First-principles data

compound; space group; system; method; remark; result
H4MgZnO4; C2/m; copper incorporated on the magnesium sublattice, 1 of 4 replaced; PBE+D3(BJ); -; "calculated widest gap near the Fermi level 1.231 eV; calculated gap between filled and empty levels 0.847 eV"
layered LiTiO2; -; (11-20) surface, 4.3-Å-thick slab; DFT (PBEsol); -; surface energy 1.72 J/m2
NaCuSe; Cmme; at a (110) biaxial strain of +0.8%; DFT (PBE); -; "lattice constant a 5.760 Å; lattice constant b 5.853 Å; lattice constant c 6.953 Å"
GaAl2N3; Cmc21; neutral vacancy on the nitrogen sublattice (site 2 of 3), periodic cell with 48 atoms; DFT (PBEsol); -; "net spin moment of the cell 1 μB; largest spin moment on one atom 0.061 μB"
In4Ga2P3As3; Cm; -; DFT (PBEsol); -; mean distance from As to its 4 nearest neighbours 2.575 Å
HZO (HfZrO4); P21/c; (001) surface, 5.3-Å-thick slab; DFT-LDA; -; ionization potential 7.03 eV
In2SbI; P63mc; ultrathin sheet, thickness 1 layer; HSE06@PBE; doubtful; electron affinity 3.69 eV
ZrVZn; Imma; -; DFT (PBE); doubtful: the cell and its end members may not have kept one structure; energy of mixing from ZrV2 and ZrZn2 in the Fd-3m structure 20.36 meV/atom
Hg2Zr2P3Cl3; C2/m; -; PBE+D3(BJ); -; formation energy -0.65 eV/atom
cadmium chloride (CdCl2); Pnnm; (001) surface, 5.8-Å-thick slab; rSCAN; -; ionization potential 7.66 eV
zinc gallate (ZnGa2O4); I41/amd; manganese incorporated on the zinc sublattice, 1 of 4 replaced; DFT (PBEsol); -; substitution energy 0.50 eV
WMo3Se2Te6; Pm; ultrathin sheet, N = 2 layers; PBE+D3(BJ); -; density of states within about 0.2 eV of the Fermi level 0.293 states/eV per atom
lanthanum yttrium oxide (LaYO3); P3m1; neutral vacancy on the yttrium sublattice, 30 atoms per supercell, pure elements as reference; DFT (PBE); doubtful: it includes the strain energy of another functional's geometry; formation energy 13.15 eV
thorium digermanide (ThGe2); Cmmm; -; LAK; -; density of states within about 0.4 eV of the Fermi level 0.358 states/eV per atom
Ag; -; (001) film, about 12 Å thick, with Au for the outermost Ag; DFT-LDA; -; density of states within about 0.2 eV of the Fermi level 0.257 states/eV per atom
CdHgTe2; P-4m2; neutral tellurium-on-mercury antisite, periodic cell with 32 atoms; DFT (PBE); -; calculated gap between filled and empty levels 0.173 eV